Computed values

According to r²SCAN+rVV10, the reaction Si-F + H2 → Si-H + HF of one molecule with one Si-F bond in 7 at.% F-doped silica glass (SiOF) modeled as Si36F8O68 (at one 1.58 Å bond picked as typical, with the attacked Si bonded to F at 1.58, O at 1.60, O at 1.61 and O at 1.61 Å, and the leaving F to 1 Si, in the product) (remark: the glass is a bond-switching model) has a distance from the attacked Si to the molecule's attacking H of 1.46 Å.
According to r²SCAN+rVV10, the reaction Si-CH3 + H2 → Si-H + CH4 of one molecule with one Si-CH3 bond in hydrogenated amorphous silicon carbonitride (SiCN:H) with 39% H (modelled as Si36N22C28H54) (at one 1.87 Å bond picked for a low transition state, with the attacked Si bonded to 2 N and 2 C, and the leaving C to 3 H and 1 Si at angles of 109°, 110° and 114° to the bond, in the product) (remark: the glass is a bond-switching model) has a distance from the attacked Si to the molecule's attacking H of 1.50 Å.